SiCl4 adsorbed on Si-terminated NiSi2(111) precovered with 2.6 Me-amd per nm², 1.54 nm² cell, Me-amd: N,N'-dimethylacetamidinate / optB88-vdW//rev-vdW-DF2 (remark: the same calculation in rev-vdW-DF2 missed its lab check on clean surfaces) / adsorption energy, with more negative values meaning stronger binding: -0.62 eV
WBr4 adsorbed on W(110) / rev-vdW-DF2 (remark: this method missed its lab check on binding energies; some starts fell apart, so it may be short-lived) / free energy of adsorption with harmonic vibrational contributions at 200 °C and 10 Pa: -4.40 eV / free energy of adsorption with harmonic vibrational contributions at 300 °C and 10 Pa: -4.11 eV / free energy of adsorption with harmonic vibrational contributions at 400 °C and 10 Pa: -3.81 eV
beta-silicon nitride, vacancy–B defect pair (V_N–B_Si), charge state +2, at the N site with 3 Si neighbors at 1.73 Å / r2SCAN meta-GGA (remark: such values missed their lab check; the frozen core may make Si's shifts 10 to 20% too large) / initial-state Si 2p core-level binding-energy shift relative to the perfect crystal, averaged over 2 atoms 2.9 Å from the defect center: 0.89 eV / initial-state Si 2p core-level binding energy shift relative to the pristine crystal for an atom 3.1 Å from the defect center: 1.79 eV / Si 2p BE(defective) − BE(pristine), initial state only, 2-atom mean for the lower-valued of 2 kinds of site at 3.2 Å from the defect centre: 0.73 eV / initial-state chemical shift of the silicon 2p binding energy, referenced to the perfect lattice, for the atom with the higher value of 2 distinct kinds lying 3.2 Å from the centre of the defect: 1.76 eV / initial-state Si 2p core-level binding-energy shift relative to the perfect crystal, averaged over 2 atoms 3.4 Å from the defect center: 0.67 eV
amorphous InGaZnO4 (cooled at 270 K/ps), Ga atom (neighbours O at 1.82, 1.86 and 1.91 Å; nearest metal Zn at 2.87 Å; 2.62 Å from the defect) with the most spin in its sphere at an O vacancy holding one H (charge 0; as H on metal; the missing O was bonded to 1 In, 1 Ga and 2 Zn; nearest metals Ga at 1.8 Å, Zn at 2.1 Å, In at 2.4 Å, Zn at 2.6 Å and Ga at 2.6 Å) / r2SCAN meta-GGA (remark: not checked against measurements; a learned potential made the glass; this method's Ga and In couplings were 30 to 70% too small in two measured radicals; the isotropic part lacks core polarization; this form is never the stable one in HSE06) / a_iso for ⁶⁹Ga: 1123 MHz / ⁶⁹Ga principal hyperfine coupling (smallest in magnitude): 1063 MHz / gallium-69 principal hyperfine parameter A of intermediate magnitude: 1065 MHz / largest-magnitude ⁶⁹Ga A-tensor principal component: 1241 MHz
the aqueous cleavage of the Si-C bond of SiF3-CH(SiH3)2 (a cluster model of SiC or SiCO) by F⁻, 3 further explicit waters, etchant at 1 mol/L, associative path / LC-ωPBE-D3(BJ)/SMD//B3LYP-D4 (remark: this method missed its lab check) / ΔG of the reactant complex vs. separated reactants (25 °C): 36.5 kJ/mol / Gibbs energy of the first transition state relative to the separated reactants (Si-F forms and Si-O forms, 25 °C): 86.0 kJ/mol / Gibbs free energy change for forming the intermediate adduct from the separated reactants at 25 °C: 9.1 kJ/mol / ΔG_TS2 relative to the free reactants (Si-C breaking with H transfer, T = 25 °C): 111.7 kJ/mol / relative free energy of the product complex (PC) at 25 °C, with the sum of the isolated reactants set to zero: -86.4 kJ/mol
amorphous In-Ga-Zn-O (In:Ga:Zn = 1:3:2), In atom (neighbours O at 2.06, 2.14, 2.24, 2.27, 2.34 and 2.46 Å; nearest metal Ga at 2.97 Å; 6.35 Å from the defect) at an O vacancy holding one H (charge 0; as H on metal; the missing O was bonded to 2 Ga and 1 Zn; nearest metals Ga at 1.7 Å, Zn at 2.0 Å, Ga at 2.8 Å, Ga at 3.3 Å and Ga at 3.3 Å) / HSE06 on r²SCAN geometries (remark: a learned potential made the glass; it may ionize in a larger cell; this form is never the stable one in HSE06) / spin-up minus spin-down s-electron count in the atomic PAW sphere: 0.002 electrons / p component of the local spin magnetization in the PAW sphere: 0.000 electrons / spin-up minus spin-down d occupation in the atom's PAW sphere: 0.000 electrons
gas-phase DEA reaction MgCl(SH) + e⁻ → Mg(SH) + Cl⁻ / ωB97M-V//ωB97X-D3(BJ) (remark: not checked against measurements) / 0 K thermochemical threshold energy: 1.25 eV
amorphous Al2O3 with 7.2 OH per 100 Å² of surface, reaction O-H* + MoOCl4 → O-MoOCl3* + HCl at a full inhibitor layer of aniline (bound by aniline + OH* → C6H6N* + H2O; 4.5 per nm²), less one molecule per cell,, 1.11 nm² supercell, gas pressure 10 Pa / transition-state theory on r²SCAN+rVV10 (remark: not checked against measurements; from a constrained structure, not a true saddle; one patch of a glass that a learned potential made; the slab has a lower form; the true top may be higher; with estimated vibrations) / log10 of the forward prefactor in s⁻¹ at 400 °C, with the adsorbed state as the initial state: 13.2 / log10 of the first-order rate constant for reaction of the adsorbed species, in s⁻¹, at 400 °C: -1.0
rutile tin dioxide, interstitial Ta atom (Ta_i) / r²SCAN with HSE06 band edges (remark: a lower state may be missing; an unsure finite-size correction; such peaks were too low in GaN) / vertical emission energy for radiative hole capture by the +3 state: 1.15 eV
a-InGaO (In:Ga = 1:5), O atom (bonded to 1 In and 2 Ga; 3.35 Å from the defect) at an O vacancy holding one H (charge +1; as H on metal; the missing O was bonded to 1 In and 2 Ga; nearest metals Ga at 1.8 Å, In at 2.2 Å, Ga at 2.3 Å, Ga at 3.4 Å and Ga at 3.7 Å) / LAK on r²SCAN geometries (remark: such values missed their lab check; a learned potential made the glass) / ¹⁷O C_Q: 5.22 MHz
a-SiO2 functionalized with OH at 4.1 groups/nm², surface O atom (bonded to Si, and to W of the adsorbate; 0.4 Å below the adsorbate-free surface's top heavy atom; one of 2 alike) beside the adsorbed product of the step O-H* + O-WF5* → (O)2WF4* + HF (earlier: WF6 binds at O-H and loses F as HF), surface concentration Γ = 0.69 nm⁻² / r²SCAN on r²SCAN+rVV10 geometries (remark: one small patch, and a learned potential made the glass; the surface is metastable, as it has a lower form; the product may have lower forms) / ground-state Bader charge of O: -1.28 e / Q_Bader of O (final state, incl. core-hole charge): -0.78 e
perovskite modification of CaZrO3, -2% biaxial strain in the (110) film plane, Pnma symmetry, pseudocubic axes a ≤ b, one domain, cell shape and volume fixed, 0 K / r²SCAN+rVV10 with PBEsol's Born charges and ε∞ (remark: not checked against measurements) / effective out-of-plane k value over ±1 MV/cm: 29.2 / out-of-plane induced polarization at 1 MV/cm: 2.49 μC cm⁻² / volumetric energy storage density (ESD) at 1 MV/cm applied across the film thickness: 1.24 J/cm³
Cu native-oxide surrogate, Cu2O(100) with 5.6 bridging OH per square nanometer, reaction MoOF4 → MoOF3* + F*, supercell area of 1.43 nm² / r²SCAN+rVV10 (remark: not checked against measurements) / ΔE, separated reactants → adsorbed products: -1.08 eV
CC(C)O adsorbed on Mo(111) / rev-vdW-DF2 (remark: this method missed its lab check) / reaction energy to form it from the gases CH4, H2O and H2: 3.17 eV
the reaction H2* + Cl* → HCl* + H* on Si-terminated C49-TiSi2(021) (axes a < c < b) / rev-vdW-DF2 (remark: this method missed its lab check) / reaction barrier referenced to the separately adsorbed reactants: 1.40 eV
Si(001)-2×1 with all other surface sites capped by H, band of the scissor of GeH2 bonded to two Si (one mode per cell) at the reacting site before the step Cl* + H* → HCl(g) (with both atoms from the first of two neighbouring top atoms that aren't dimerised (SiH-Cl and GeH-H); each site atom also has an outer H), simulation cell of 2.4 nm² / rev-vdW-DF2 / harmonic normal-mode frequency: 810 cm⁻¹